## C9H10ClF2NPd (P-1, No. 2)
r2SCAN+rVV10 results
ΔE_hull: 256 meV atom⁻¹
atomisation energy per atom: 4.64 eV per atom
density: 2.18 g cm⁻³

## AlGaZn14 (P4/mmm, No. 123)
r²SCAN results
remark: elastically unstable
density: 7.16 g cm⁻³

## IrTi3S6 (R-3, No. 148), iridium-193 Mössbauer spectra
r²SCAN results
isomeric shift of iridium referred to Ir metal: -1.56 mm/s

## UAlBaO5 (C2/c, No. 15)
r2SCAN+U shifted to the HSE06 gap results
index of refraction at 15° to the a-axis for a wavelength of 589 nm: 1.88
nb(589 nm): 1.91
principal index of refraction at λ = 589 nm with vibration direction 39° from c: 1.92